Simulation summary

We ran r2SCAN+rVV10 on the etch step (*O)3SiF + HF(g) → (*O)2SiF2 + *OH (HF breaking the Si-O back bond) on α-cristobalite SiO2(101) with 4.9 NH2 per nm² (cell area 1.63 nm²) (remark: the surface is metastable, as it has a lower form) and found that its product Si-F bond length (new bond) is 1.59 Å and its product O-H bond length (new bond) is 0.96 Å.

We ran r2SCAN+rVV10 on the etch step (*N)(*O)2SiF + HF(g) + NH3(g) → (*N)(*O)SiF2 + *OH + NH3(g) (HF breaking the Si-O back bond, with NH3 as the proton's relay) on amorphous Si2N2O with 1.7 NH2, 3.4 OH and 3.4 NH per nm² (at the Si that starts bonded to F at 1.59, O at 1.62, O at 1.62 and N at 1.70 Å, whose 1.62 Å bond breaks, 1.18 nm² cell) (remark: its edge-sharing tetrahedra may be unusually reactive; one patch of a glass that a learned potential made; one site of one small amorphous model; the surface is metastable, as it has a lower form) and found that its product Si-F bond length (new bond) is 1.58 Å and its product O-H bond length (new bond) is 0.97 Å.